Computed values

TiO2 [P42/nmc] (on the lattice of HfO2) was studied in GLLB-SC, where its calculated direct gap Eg,dir equals 3.852 eV. Experiment gives unstrained TiO2 (anatase, I41/amd) a smallest direct gap of 3.5 eV. Li₂MgPb [Fm3̄m, No. 225] was studied in MACE-MPA-0 (machine-learned potential), where its softest optical mode frequency at q = 0 (negative if unstable) equals 111.8 cm⁻¹. HfPtSe₂Te₂ [Pm, No. 6] ((100) biaxial strain, ε = -4.5%) was studied in r2SCAN+rVV10, where its D(E) averaged from about 0.2 eV below to about 0.2 eV above EF equals 0.290 states/eV per atom. Within PBEsol+U, Na2NiTiO4 [P2/m] is found to have a magnetization M of 0.2 Bohr magnetons per atom. zirconia (ZrO₂) [Pca2₁, No. 29] (+2.25% [001] uniaxial strain, lateral dimensions fixed) was studied in GGA-PBE, where its calculated electronic band gap equals 3.8 eV. As measured, unstrained ZrO2 (phase not stated) has a band gap of 5.8 eV (indirect). Ga3ScO6 [R32] was studied in GFN1-xTB (tight binding), where its atomic volume equals 10 Å³/atom. TaPtSe4 [C2/m] (at 3 GPa) was studied in DFT-LDA, where its D(E) averaged from about 0.2 eV below to about 0.2 eV above EF equals 0.572 states/eV per atom. Within r²SCAN, SnGe₂Te₃ [P4/mmm, No. 123] (at 2 gigapascals) is found to have a volume strain εV of -3.637 %. Within MACE-MPA-0 (machine-learned potential), Cs₃BrI₂ [P4/mmm, No. 123] is found to have a bulk modulus B of 10 GPa. CrNiSb [P6̄2m, No. 189] ((0001) biaxial strain, ε = -0.5%) was studied in GGA-PBEsol, where its atomic volume equals 15 Å³/atom. KPbAs [P42/mmc] was studied in r²SCAN, where its D(E) averaged from about 0.2 eV below to about 0.2 eV above EF equals 0.527 states/eV per atom. Within PBE+D3(BJ), ZrSnS2Se2 [Pm] is found to have an a of 5.944 angstrom, a cell length b of 3.680 angstrom, a length of lattice vector c of 6.568 angstrom, a crystallographic density Dx of 4.994 g/cm^3, a ⟨dNN⟩ of 2.581 angstrom and an angle between the a and c axes of the conventional cell of 91.11 deg. Within GGA-PBE, 4H-silver (shear strain of +6.75% between the [11̄00] and [0001] directions) is found to have a D(E) averaged from about 0.2 eV below to about 0.2 eV above EF of 0.274 states/eV per atom and a τ of 1.407 GPa. Within GGA-PBE, Ge₂C [P3̄m1, No. 164] is found to have an atomic volume of 18 Å³/atom. Zr₄AlInN₂ [P6̄m2, No. 187] was studied in GGA-PBEsol, where its D(E) averaged from about 0.2 eV below to about 0.2 eV above EF equals 0.385 states/eV per atom. Tl₃GeF₇ [P4/mbm, No. 127] (+1.6% biaxial strain parallel to (001), zero out-of-plane strain) was studied in GGA-PBEsol (remark: doubtful), where its hole effective mass (harmonic mean over directions) equals 1.208 m_e.